ScGaN2 (Pmc2_1), on the lattice of ScAlN2; vdW-DF-cx; calculated band gap Eg: 1.62 eV
rock-salt MgSe (Fm-3m), -2.25% uniaxial strain along [111], other dimensions held; PBE0-1/3; calculated band gap Eg: 3.81 eV; vs observed: unstrained MgSe (zinc blende, F-43m): band gap 4.05 eV (300 K)
ZnGaNO (Pmc2_1); revPBE0; calculated band gap Eg: 3.38 eV
Nb2GaC MAX phase (P63/mmc), +0.8% biaxial strain in the (10-10) plane; r²SCAN; calculated band gap Eg: 0.00 eV